HLE17 run on orthorhombic Mg5SSe4 (space group No. 71) (remark: doubtful) finished: effective mass of electrons = 0.33 m₀
PET-OMat-S (machine-learned potential) run on ZrMn6AlSn5 (space group P-6m2), neutral Al-on-Sn antisite (site 3 of 4), 39-atom cell, from the pure elements finished: E_f = -0.2 eV
HSEsol run on hexagonal Ag5Al (10-10) (space group No. 189), 4.3 Å thin film (remark: doubtful: it includes the strain energy of another functional's geometry) finished: γ_surf = 1.1 J/m^2
LDA run on orthorhombic SnSiGe2 (space group No. 26), substitutional Sb on the Sn site (site 1 of 2), 1/8 substitution (remark: doubtful: it includes the strain energy of another functional's geometry) finished: substitutional energy = 0.5 eV